Simulation summary

wurtzite indium antimonide (+1.8% shear strain between [1-100] and [0001]) was studied in r²SCAN, where its energy relative to the unstrained structure equals 0.608 meV per atom and its τ<sub>shear</sub> equals 0.311 GPa.
AuIrS2 (R-3m) was studied in PET-OMat-S (machine-learned potential), where its elastic constant C<sub>44</sub> equals 18.96 GPa, its VRH Poisson's ratio equals 0.359, its longitudinal wave velocity of the polycrystalline aggregate equals 4.093 km s⁻¹, its transverse sound velocity v<sub>t</sub> of the polycrystalline aggregate equals 1.920 km s⁻¹ and its Debye temperature from elastic wave velocities equals 238.4 K.